{"formula": "bilayer of H-WSeTe (Se-W-Te from the bottom) in AbA CaC stacking", "case": "bottom-up stacking notation, uppercase anions", "xc": "rev-vdW-DF2", "remark": "not checked against measurements; sensitive to the choice of valence shells", "relative energy with respect to AbA BcB stacking [meV per unit cell]": 8.62, "vdW gap d_vdW (atomic plane to atomic plane) [Å]": 3.348}
{"formula": "bilayer of H-MoSTe (S-Mo-Te from the bottom) on H-MoSTe (Te-Mo-S from the bottom) in AbA AbA stacking", "case": "bottom-up stacking notation, uppercase anions", "xc": "optB86b-vdW", "remark": "not checked against measurements; sensitive to the choice of valence shells", "relative energy with respect to AbA BcB stacking [meV per unit cell]": 86.39, "vdW gap d_vdW (atomic plane to atomic plane) [Å]": 3.592}
{"formula": "bilayer of MoSSe (S-Mo-Se from the bottom) on MoSSe (Se-Mo-S from the bottom) with its upper layer shifted 5/12 of the cell's long diagonal from AbA AbA stacking", "case": "at -4% biaxial strain, sites lettered from the bottom, anions in capitals, AbA BcB is at 1/3", "xc": "r²SCAN+rVV10", "remark": "not checked against measurements", "relative energy with respect to AbA BcB stacking [meV per unit cell]": 7.72, "vdW gap d_vdW (atomic plane to atomic plane) [Å]": 3.180, "change in electrostatic potential from the bottom vacuum to the top vacuum [mV]": -35.4}
{"formula": "bilayer of H-WSTe (S-W-Te from the bottom) on H-WSTe (Te-W-S from the bottom) in AbA AbA stacking", "case": "bottom-up stacking notation, uppercase anions", "xc": "DFT-LDA", "remark": "not checked against measurements", "relative energy with respect to AbA BcB stacking [meV per unit cell]": 80.57, "vdW gap d_vdW (atomic plane to atomic plane) [Å]": 3.612}